Calculated properties

Cs2ThS3 [C2/m]; r2SCAN; E_g (r2SCAN, no SOC) 3.06 eV
monoclinic Se2O5 (diselenium pentoxide) [P21/c, No. 14]; r2SCAN; E_g (r2SCAN, no SOC) 3.66 eV
monoclinic Ta2Se9 [C2/c, No. 15]; r2SCAN; E_g (r2SCAN, no SOC) 0.60 eV
monoclinic Na6(PO4)2·H2O [C2/c, No. 15]; r2SCAN; E_g (r2SCAN, no SOC) 5.38 eV
Na2H2P2O7·6H2O [C2/c]; r2SCAN; E_g (r2SCAN, no SOC) 6.11 eV
rhombohedral Na2Ca(CO3)2 [R-3, No. 148]; r2SCAN; E_g (r2SCAN, no SOC) 5.40 eV
trigonal RbPt2S3 [P-3m1, No. 164]; r2SCAN; E_g (r2SCAN, no SOC) 1.54 eV
cubic BiRhTe [P213, No. 198]; r2SCAN; E_g (r2SCAN, no SOC) 0.25 eV